Simulation summary

WC predicts that Zn5CdTe5Se (Cm) (remark: doubtful: it includes the strain energy of another functional's geometry) has an energy of mixing ΔE_mix (reference states: Cd6Te5Se and Zn6Te5Se, both in space group Cm) of 11.19 meV/atom.